Calculated properties

the reaction Sc(MeCp)3* → Sc(cyclo[C(CH2)CHCHCHCH])(MeCp)2* + H* on Al/Sc-terminated Al3Sc(111) precovered with 3.4 C2H5 per nm², 2.03 nm² cell
functional: RPBE//rev-vdW-DF2
remark: the surface itself rearranges; the layer rearranges into a higher form than its reference, and a lower one may exist
difference in gas-referenced transition-state energy between the covered and clean surfaces (covered − clean): 1.74 eV